Compound, Case, Method, Remark, Initial-state In 1s core-level shift (CLS) from the mean In binding energy in the defect-free film [eV], Initial-state indium 1s core-electron binding energy minus that of the same atom without the defect [eV]
amorphous ternary oxide containing indium and zinc in a mole ratio of 2 to 1, "In atom (neighbours O at 2.08, 2.12, 2.15 and 2.15 Å; H at 1.85 Å; nearest metal Zn at 3.13 Å; 1.85 Å from the defect) at an O vacancy holding two H (charge 0; as two H on metals; the missing O was bonded to 2 In and 2 Zn; nearest metals Zn at 2.1 Å, In at 2.3 Å, In at 2.5 Å, In at 3.0 Å and Zn at 3.3 Å)", DFT (r2SCAN), not checked against measurements; a learned potential made the glass; includes a lasting rearrangement of the glass; with the core hole its sign may differ, 0.20, 0.36
amorphous ternary oxide containing indium and zinc in a mole ratio of 5 to 1, "In atom (bonded to 6 O; 3.58 Å from the defect) at interstitial H (charge -1; as H on metal; nearest metals In at 1.8 Å, In at 2.3 Å, In at 2.4 Å, In at 3.6 Å and In at 3.7 Å)", DFT (r2SCAN), "not checked against measurements; a learned potential made the glass; usually not the lowest form at this charge; includes a lasting rearrangement of the glass; without the cell's charged background, about 0.2 eV higher per unit of positive charge; with the core hole its sign may differ", -0.02, 0.16
amorphous oxide with a metal composition of In:Ga:Zn = 10:1:1, "In atom (bonded to 4 O; to 5 O without the defect; 2.76 Å from the defect) at interstitial H (charge +1; as a hydroxyl; nearest metals In at 2.6 Å, In at 2.6 Å, Zn at 2.7 Å, In at 2.8 Å and In at 3.3 Å)", DFT (r2SCAN), "not checked against measurements; a learned potential made the glass; without the cell's charged background, about 0.2 eV higher per unit of positive charge; with the core hole its sign may differ", 0.44, 0.27
amorphous ternary oxide containing indium and gallium in a mole ratio of 3 to 1, "In atom (bonded to 5 O; 2.90 Å from the defect) at interstitial H (charge +1; as a hydroxyl; nearest metals In at 2.4 Å, In at 2.4 Å, In at 2.8 Å, In at 2.9 Å and In at 2.9 Å)", DFT (r2SCAN), "not checked against measurements; a learned potential made the glass; without the cell's charged background, about 0.2 eV higher per unit of positive charge; with the core hole its sign may differ", 0.37, 0.26
amorphous oxide with a metal composition of In:Ga:Zn = 5:1:6, "In atom (neighbours O at 2.12, 2.17, 2.20, 2.21 and 2.27 Å; H at 1.87 Å; nearest metal Zn at 2.92 Å; 1.87 Å from the defect) at interstitial H (charge -1; as H on metal; nearest metals In at 1.9 Å, In at 2.1 Å, Zn at 2.7 Å, Zn at 2.9 Å and In at 3.1 Å)", DFT (r2SCAN), "not checked against measurements; a learned potential made the glass; usually not the lowest form at this charge; without the cell's charged background, about 0.2 eV higher per unit of positive charge; with the core hole its sign may differ", -0.06, 0.01
amorphous In-Ga oxide (In:Ga = 2:1), "In atom (with a share of the trapped electrons; neighbours O at 2.05, 2.25 and 2.35 Å; H at 2.23 Å; nearest metal In at 2.91 Å; 1.71 Å from the defect) at an O vacancy with one H 2.6 Å away (charge -1; as H on metal; the missing O was bonded to 3 In and 1 Ga; the metals nearest to the vacant site are In at 1.7 Å, Ga at 2.2 Å, In at 2.2 Å, Ga at 2.5 Å and Ga at 3.5 Å)", DFT (r2SCAN), "not checked against measurements; a learned potential made the glass; metals trap two of the electrons, and in HSE06 such forms are almost never as stable as charge +1; without the cell's charged background, about 0.2 eV higher per unit of positive charge; with the core hole its sign may differ", 0.55, 0.81